DFT results

When a substrate-free (0001) slab of 4 cation planes cut from hexagonal La2O3 (space group P-3m1) (orientation referred to a 3.9 Å × 3.9 Å × 6.1 Å cell, 2×2 periodic cell, after adsorption of 3 HCl per 53 Å² on each face) is calculated with r2SCAN+rVV10 (remark: not checked against measurements; the film left that phase as it relaxed, and what it became depends on the search; the phase may yet survive in DFT; sensitive to the arrangement of H), the deviation of the cation interplanar spacing d_1,2 from its bulk value (planes indexed from the higher-vacuum-level surface) is 8.6 %, the deviation of the cation interplanar spacing d_2,3 from its bulk value (planes indexed from the higher-vacuum-level surface) is 1.7 % and the deviation of the cation interplanar spacing d_3,4 from its bulk value (planes indexed from the higher-vacuum-level surface) is 8.2 %. When a free-standing rutile (P42/mnm) GeO2(101) slab with 10 cation layers (clean surface) is calculated with r2SCAN+rVV10 (remark: this method missed its lab check), the relative change in interlayer spacing from the bulk value for cation layers 1 and 2 (layer 1 at the surface, mean of the two faces) is -0.3 %, the relative change in interlayer spacing from the bulk value for cation layers 2 and 3 (layer 1 at the surface, mean of the two faces) is 0.4 %, the relative change in interlayer spacing from the bulk value for cation layers 3 and 4 (layer 1 at the surface, mean of the two faces) is -0.1 %, the relative change in interlayer spacing from the bulk value for cation layers 4 and 5 (layer 1 at the surface, mean of the two faces) is 0.0 % and the relative change in interlayer spacing from the bulk value for cation layers 5 and 6 (layer 1 at the surface, mean of the two faces) is 0.0 %. When a freestanding (101)-oriented tetragonal HfO2 (P42/nmc) thin film with a thickness of 5 cation layers (indexed with a = 3.6 Å, b = 3.6 Å, c = 5.2 Å, 4 × (O → 2 F) per 45 Å² surface cell on each side) is calculated with r2SCAN+rVV10 (remark: not checked against measurements; it may have no barrier to the lower form; only metastable), the relative change in interlayer spacing from the bulk value for cation layers 1 and 2 (layer 1 at the surface, mean of the two faces) is 5.2 % and the relative change in interlayer spacing from the bulk value for cation layers 2 and 3 (layer 1 at the surface, mean of the two faces) is 1.3 %. When a free-standing fluorite-type CeO2 (Fm-3m) nanosheet with (100) faces and 6 cation layers (relaxed in-plane lattice parameters, as-cut surface areas, clean surfaces) is calculated with r2SCAN+rVV10 (remark: this method missed its lab check), the relative change in interlayer spacing from the bulk value for cation layers 1 and 2 (layer 1 at the surface, mean of the two faces) is -0.6 %, the relative change in interlayer spacing from the bulk value for cation layers 2 and 3 (layer 1 at the surface, mean of the two faces) is 1.5 % and the relative change in interlayer spacing from the bulk value for cation layers 3 and 4 (layer 1 at the surface, mean of the two faces) is -0.4 %. We ran r2SCAN+rVV10 on a (0001)-cut slab of B4 (wurtzite, P63mc) GaN with 6 cationic layers and vacuum on both sides (2×2 lateral supercell (A = 35 Å²), Cl⁻ anions added on the positive polar face and H⁺ cations on the negative one, 1 per face) (remark: not checked against measurements; without spin, though a triplet is lower in r2SCAN+rVV10; it may have no barrier to the lower form; only metastable) and found that its cation interlayer relaxation Δd_1,2 vs. bulk (counted from the P+ surface) is -0.9 %, its cation interlayer relaxation Δd_2,3 vs. bulk (counted from the P+ surface) is -0.3 %, its cation interlayer relaxation Δd_3,4 vs. bulk (counted from the P+ surface) is -0.6 %, its cation interlayer relaxation Δd_4,5 vs. bulk (counted from the P+ surface) is -0.5 % and its cation interlayer relaxation Δd_5,6 vs. bulk (counted from the P+ surface) is 0.0 %. When a free-standing (101) film of 8 cation layers cut from monoclinic (P21/c) Hf0.5Zr0.5O2 (Hf and Zr in alternate planes, with 3 H2O taken up on each face per 41 Å² cell) is calculated with r2SCAN+rVV10 (remark: not checked against measurements), the relative change in interlayer spacing from the bulk value for cation layers 1 and 2 (layer 1 at the surface, mean of the two faces) is -4.9 %, the relative change in interlayer spacing from the bulk value for cation layers 2 and 3 (layer 1 at the surface, mean of the two faces) is 3.1 %, the relative change in interlayer spacing from the bulk value for cation layers 3 and 4 (layer 1 at the surface, mean of the two faces) is -0.3 % and the relative change in interlayer spacing from the bulk value for cation layers 4 and 5 (layer 1 at the surface, mean of the two faces) is 1.4 %.